DFT results

We ran HSE06 hybrid DFT on a vacancy on the Te sublattice in CuYTe₂ in P3m1 (site 1b at 1/3 2/3 0.75) (remark: further charges may be stable) and found that its transition level ε(2+/0) measured from the VBM is 0.24 eV and its transition level ε(2+/0) measured down from the CBM is 0.89 eV.
When interstitial B in Tl3BS3 in P21/m is calculated with HSE06 hybrid DFT (remark: further charges may be stable), the transition level ε(3+/1+) measured from the VBM is 0.96 eV, the transition level ε(3+/1+) measured down from the CBM is 0.80 eV, the transition level ε(1+/0) measured from the VBM is 1.31 eV, the transition level ε(1+/0) measured down from the CBM is 0.45 eV, the transition level ε(0/1-) measured from the VBM is 1.41 eV and the transition level ε(0/1-) measured down from the CBM is 0.34 eV.
When a substitutional vanadium impurity at the Zr site in ZrBaO₃ in R3̄c is calculated with r2SCAN with HSE06 band edges, the transition level ε(1+/0) measured from the VBM is 2.56 eV, the transition level ε(1+/0) measured down from the CBM is 2.14 eV, the transition level ε(0/1-) measured from the VBM is 3.07 eV, the transition level ε(0/1-) measured down from the CBM is 1.63 eV, the transition level ε(1-/2-) measured from the VBM is 3.88 eV and the transition level ε(1-/2-) measured down from the CBM is 0.82 eV.
When O vacancy in Ba4O3 in P-43m is calculated with r2SCAN+rVV10 with HSE06 band edges (remark: further charges may be stable), the transition level ε(0/1-) measured from the VBM is 0.20 eV and the transition level ε(0/1-) measured down from the CBM is 0.25 eV.
When C on N's site in antiperovskite Ca3BiN in Pm-3m is calculated with HSE06 hybrid DFT, the transition level ε(0/1-) measured from the VBM is 0.52 eV and the transition level ε(0/1-) measured down from the CBM is 0.53 eV.
We ran HSE06 hybrid DFT on the H interstitial in orthorhombic CdCu₂GeSe₄ and found that its transition level ε(1+/1-) measured from the VBM is 0.82 eV and its transition level ε(1+/1-) measured down from the CBM is 0.12 eV.
We ran r2SCAN with HSE06 band edges on a substitutional Fe impurity at the Ga site in luzonite-type In₀.₂₅Ga₀.₇₅N and found that its transition level ε(2+/1+) measured from the VBM is 0.15 eV.
When Nb on Pb's site in Pb2NbO2(SeO3)2Cl in P21 (site 2a at 0.31 0.45 0.52) is calculated with r2SCAN with HSE06 band edges (remark: further charges may be stable), the transition level ε(3+/2+) measured from the VBM is 2.39 eV, the transition level ε(3+/2+) measured down from the CBM is 1.20 eV and the transition level ε(2+/1+) measured down from the CBM is 0.84 eV.
When a Nb-on-La antisite in fergusonite NbLaO₄ is calculated with r2SCAN with HSE06 band edges, the transition level ε(2+/1+) measured from the VBM is 3.40 eV, the transition level ε(2+/1+) measured down from the CBM is 1.97 eV, the transition level ε(1+/0) measured from the VBM is 3.95 eV, the transition level ε(1+/0) measured down from the CBM is 1.42 eV, the transition level ε(0/1-) measured from the VBM is 4.56 eV and the transition level ε(0/1-) measured down from the CBM is 0.81 eV.
We ran r2SCAN with HSE06 band edges on a substitutional Re impurity at the Ti site in rutile TiO₂ in P4₂/mnm and found that its transition level ε(3+/2+) measured from the VBM is 1.93 eV, its transition level ε(3+/2+) measured down from the CBM is 1.45 eV, its transition level ε(2+/1+) measured from the VBM is 2.26 eV, its transition level ε(2+/1+) measured down from the CBM is 1.13 eV, its transition level ε(1+/0) measured from the VBM is 2.31 eV and its transition level ε(1+/0) measured down from the CBM is 1.07 eV.
We ran DD-RSH-CAM on interstitial H in LiBaAs in P-6m2 and found that its transition level ε(1+/1-) measured from the VBM is 0.34 eV and its transition level ε(1+/1-) measured down from the CBM is 0.99 eV.
When Eu on Cu's site in Cu2TiTe3 in C2/m (site 4i at 0.29 0 0.57) is calculated with HSE06 hybrid DFT (remark: further charges may be stable), the transition level ε(1+/0) measured from the VBM is 0.17 eV and the transition level ε(1+/0) measured down from the CBM is 0.23 eV.
When the W interstitial in ordered PbZr₀.₅Ti₀.₅O₃ in R3m is calculated with r2SCAN with HSE06 band edges (remark: further charges may be stable), the transition level ε(6+/4+) measured from the VBM is 2.27 eV, the transition level ε(6+/4+) measured down from the CBM is 1.62 eV, the transition level ε(4+/3+) measured from the VBM is 2.48 eV, the transition level ε(4+/3+) measured down from the CBM is 1.40 eV, the transition level ε(3+/2+) measured from the VBM is 2.75 eV and the transition level ε(3+/2+) measured down from the CBM is 1.13 eV.
We ran HSE06 hybrid DFT on Te vacancy in AgTeO3 in P21/m and found that its transition level ε(0/1-) measured from the VBM is 0.65 eV, its transition level ε(0/1-) measured down from the CBM is 2.04 eV, its transition level ε(1-/2-) measured from the VBM is 1.17 eV, its transition level ε(1-/2-) measured down from the CBM is 1.52 eV, its transition level ε(2-/3-) measured from the VBM is 1.70 eV and its transition level ε(2-/3-) measured down from the CBM is 0.99 eV.
When Si on N's site in alpha-SrCN2 in Pnma (site 4c at 0.42 0.25 0.32) is calculated with r2SCAN with HSE06 band edges, the transition level ε(0/1-) measured from the VBM is 2.55 eV and the transition level ε(0/1-) measured down from the CBM is 2.28 eV.
When a substitutional O impurity at the Sb site in ordered GaSb₀.₂₅As₀.₇₅ in P4̄3m is calculated with HSE06 hybrid DFT, the transition level ε(1+/1-) measured from the VBM is 0.68 eV and the transition level ε(1+/1-) measured down from the CBM is 0.18 eV.
We ran r2SCAN with HSE06 band edges on a substitutional Fe impurity at the Tb site in Bi₂TbO₄Br in P4/mmm (remark: 4f levels left out) and found that its transition level ε(1+/0) measured from the VBM is 0.49 eV and its transition level ε(0/1-) measured down from the CBM is 0.04 eV.
When Sb on Sn's site in Ag2HgSnTe3S in Cm is calculated with HSE06 hybrid DFT, the transition level ε(1+/0) measured from the VBM is 0.41 eV and the transition level ε(1+/0) measured down from the CBM is 0.14 eV.
When a vacancy of O next to a vacancy of O in θ-Al2O3 in C2/m is calculated with PBE0, the transition level ε(2+/0) measured from the VBM is 3.81 eV and the transition level ε(0/1-) measured from the VBM is 6.78 eV.
We ran r2SCAN+rVV10 with HSE06 band edges on a vacancy on the Ge sublattice in ordered GeTe₀.₈₇₅Se₀.₁₂₅ in R3m (site 9b at 0.16 0.84 0.83) and found that its transition level ε(0/1-) measured from the VBM is 0.00 eV, its transition level ε(0/1-) measured down from the CBM is 0.62 eV, its transition level ε(1-/2-) measured from the VBM is 0.00 eV and its transition level ε(1-/2-) measured down from the CBM is 0.62 eV.
When a defect pair of a substitutional Al impurity at the Si site and a substitutional C impurity at the O site in α-quartz SiO₂ in P3₂21 is calculated with HSE06 hybrid DFT (remark: Al_Si–C_O(+3) may not be converged), the transition level ε(3+/1+) measured from the VBM is 2.06 eV and the transition level ε(3+/1+) measured down from the CBM is 5.75 eV.
When a substitutional Zr impurity at the Sc site in Sc₂TeS₂ in Immm is calculated with HSE06 hybrid DFT (remark: further charges may be stable), the transition level ε(1+/0) measured from the VBM is 1.35 eV and the transition level ε(1+/0) measured down from the CBM is 0.18 eV.
When a substitutional N impurity at the O site in Sn₃TiO₈ in Immm (site 4h at 0 0.2 0.5) is calculated with r2SCAN with HSE06 band edges, the transition level ε(3+/2+) measured from the VBM is 0.62 eV.
We ran HSE06 hybrid DFT on a substitutional Ti impurity at the Mo site in 2H-MoS₂ and found that its transition level ε(1-/2-) measured from the VBM is 0.78 eV and its transition level ε(1-/2-) measured down from the CBM is 0.55 eV.